Formula  Space group  Case  experimental value  Method  Remark  Result
lead aluminum tin oxide PbAl2SnO6  R3  point defect Vac_Al⁰ (site 2 of 2), 40-atom simulation cell  -  DFT-r2SCAN  -  mean radial displacement of the defect's first coordination shell (positive outward) 0.213 Å; maximum change in position of a host atom 0.547 Å
(110)-oriented chalcopyrite cadmium germanium arsenide surface  -  thickness t = 16.8 Å  -  DFT-r2SCAN  -  electron affinity (EA) 4.38 eV
(110)-oriented cubic potassium antimonide surface  -  thickness t = 5.9 Å  K3Sb (phase not stated): ionisation energy 2.6 eV (film, effective photoemission threshold of photocathode)  DFT-PBE  -  ionisation energy 2.23 eV
Si4CGe3  Amm2  P substituting for Ge (site 2 of 2), 1 in 12  -  AM05  doubtful: it includes the strain energy of another functional's geometry  substitution energy E_sub -0.82 eV
silver perrhenate scheelite  -  -  -  HSEsol  -  calculated lowest direct band-gap energy E_dir 3.938 eV
tantalum vanadium nitride TaV5N6  P-62m  -  -  WC  -  mean density of states in a window of roughly ±0.4 eV centred on E_F 0.371 states/eV per atom
gallium aluminum nitride GaAlN2  P3m1  (11-20) surface plane, thickness t = 4.7 Å  -  DFT-PBEsol  -  surface energy γ 2.23 J m⁻²
(11-20)-oriented Ca4Sb2Se surface  P-6m2  thickness t = 7.4 Å  -  DFT-PBEsol  -  nearest-neighbor distance averaged over all atoms 2.887 Å; geometric slab thickness excluding atomic radii 5.192 Å; minimum atomic pair distance r_min 2.701 Å